Task: estimate the GGA-PBEsol result for Fe incorporated on the Ni sublattice (Fe_Ni) in hexagonal VNiP in P-62m (1/9 substitution).
Answer: substitution energy E_sub -0.10 eV

Q: What does PET-OMat-S (machine-learned potential) give for W substituting for Hf in ScHfPt4In2 in P-6m2 (1 in 4)?
A: The substitution energy E_sub is 3.58 eV.

Q: What does MACE-MPA-0 (machine-learned potential) give for B incorporated on the Sn sublattice (B_Sn) in tetragonal copper zinc tin selenide in I-42m (1/4 substitution)?
A: The substitution energy E_sub is 1.41 eV.

Q: What does HSE give for Nb substituting for Te (site 1 of 2) in a sheet of Te2As2S (1 in 12) (remark: doubtful: it includes the strain energy of another functional's geometry)?
A: The substitution energy E_sub is -0.47 eV.

Q: What does GGA-PBEsol give for Ta incorporated on the Al sublattice (Ta_Al) in tetragonal Pt3Al in I4/mcm (1/8 substitution)?
A: The substitution energy E_sub is -0.54 eV.

Task: estimate the PET-OMat-S (machine-learned potential) result for Y incorporated on the Gd sublattice (Y_Gd) in trigonal MgGdAg in P31m (1/9 substitution) (remark: not the ground state).
Answer: substitution energy E_sub 0.03 eV

Q: What does AM05 give for Pb incorporated on the Ti sublattice (Pb_Ti) in A15 Ti3Pt (1/24 substitution) (remark: doubtful: it includes the strain energy of another functional's geometry)?
A: The substitution energy E_sub is 1.22 eV.

Task: estimate the GGA-PBEsol result for O incorporated on the As sublattice (O_As) in B8 aluminium arsenide (1/18 substitution).
Answer: substitution energy E_sub -2.71 eV

Task: estimate the HSE result for Ga incorporated on the Pd sublattice (Ga_Pd) in monoclinic PdSnSe3 in C2/m (1/6 substitution) (remark: doubtful: it includes the strain energy of another functional's geometry).
Answer: substitution energy E_sub 0.84 eV

Task: estimate the HSE result for Nb incorporated on the Ta sublattice (Nb_Ta) in tetragonal TaRhNiZn in I-4m2 (1/8 substitution).
Answer: substitution energy E_sub 0.16 eV

Task: estimate the GGA-PBEsol result for Mn incorporated on the Nb sublattice (Mn_Nb) (site 3 of 3) in monoclinic TaNb5Mo6 in C2/m (1/10 substitution).
Answer: substitution energy E_sub 0.83 eV

Q: What does optB86b-vdW give for Ge incorporated on the Al sublattice (Ge_Al) in cubic Fe2Al3Si in Fd-3m (1/12 substitution) (remark: doubtful: it includes the strain energy of another functional's geometry)?
A: The substitution energy E_sub is 0.84 eV.

Task: estimate the r2SCAN+D3(BJ) result for Mo incorporated on the Al sublattice (Mo_Al) in zinc-blende aluminum monophosphide in F-43m (1/27 substitution) (remark: doubtful).
Answer: substitution energy E_sub 3.04 eV

Q: What does r²SCAN give for Ir incorporated on the Sr sublattice (Ir_Sr) in infinite-layer SrCuO2 in P4/mmm (1/8 substitution)?
A: The substitution energy E_sub is 7.68 eV.

Task: estimate the r2SCAN+SOC result for Ta incorporated on the Cu sublattice (Ta_Cu) in stannite CZGeSe in I-42m (1/8 substitution) (remark: doubtful: it includes the strain energy of another functional's geometry).
Answer: substitution energy E_sub 1.85 eV

Q: What does DFT-LDA give for Bi incorporated on the Te sublattice (Bi_Te) in trigonal Hf3S5Te in P3m1 (1/4 substitution) (remark: doubtful: it includes the strain energy of another functional's geometry)?
A: The substitution energy E_sub is 1.11 eV.

Q: What does MACE-MPA-0 (machine-learned potential) give for vanadium incorporated on the Cr sublattice in tetragonal Cr4Fe5 in I4/mmm (1/12 substitution)?
A: The substitution energy E_sub is -0.46 eV.

Q: What does HSE give for As incorporated on the Te sublattice (As_Te) in rhombohedral AgInSeTe in R3m (1/7 substitution)?
A: The substitution energy E_sub is 0.96 eV.

Task: estimate the GGA-PBEsol result for C incorporated on the N sublattice (C_N) in tetragonal B5N4P in I-4 (1/16 substitution).
Answer: substitution energy E_sub 3.21 eV

Task: estimate the SevenNet-0 (machine-learned potential) result for In incorporated on the Hg sublattice (In_Hg) in monoclinic Cu2HgSiSeTe3 in Cm (1/4 substitution).
Answer: substitution energy E_sub -0.39 eV

Q: What does PET-OMAD-S (machine-learned potential) give for Sc incorporated on the Nb sublattice (Sc_Nb) in cubic NbW2 in Fd-3m (1/8 substitution)?
A: The substitution energy E_sub is -0.14 eV.

Q: What does MS0 give for Li incorporated on the Mg sublattice (Li_Mg) in orthorhombic BaMgAg in Pnma (1/8 substitution) (remark: doubtful: it includes the strain energy of another functional's geometry)?
A: The substitution energy E_sub is 0.08 eV.

Task: estimate the AM05 result for vanadium incorporated on the Ti sublattice in cubic TiMnPtAl in F-43m (1/8 substitution) (remark: doubtful: it includes the strain energy of another functional's geometry).
Answer: substitution energy E_sub 1.04 eV

Q: What does HSE give for Cd substituting for Hg in Ag2HgSnSSe3 in Cm (1 in 4) (remark: doubtful: it includes the strain energy of another functional's geometry)?
A: The substitution energy E_sub is -0.93 eV.